Simulation summary

| Formula | Functional | Electron barrier [eV] |
|---|---|---|
| Ir(001) deposited on Sr-terminated orthorhombic perovskite-structured SrHfO3(010) | r2SCAN+rVV10 with HSE06 band edges | 2.52 |